Simulation summary

[PET-OMat-S (machine-learned potential)] Nb2CuC (P63/mmc) (remark: without LO-TO splitting): top zone-centre optical mode = 634 1/cm
[r2SCAN] cubic Fe4TaHf (F-43m, No. 216), neutral vacancy on the Hf sublattice (VHf), calculated in a cell of 24 atoms: mean density of states in a window of roughly ±0.4 eV centred on E_F = 0.599 states/eV per atom, spin polarization ratio near the Fermi energy = 1.39 %, largest atomic spin magnetic moment = 2.548 Bohr magnetons
[PET-OMat-S (machine-learned potential)] rhombohedral Sn2NiBa(11-20) (R-3m, No. 166), film thickness 8.7 Å: surface energy = 0.6 J m⁻²
[r2SCAN+SOC] monoclinic Nb4Ta2C3 (Cm, No. 8), neutral vacancy on the Ta sublattice (VTa) (site 2 of 2), calculated in a cell of 27 atoms: mean density of states in a window of roughly ±0.4 eV centred on E_F = 0.450 states/eV per atom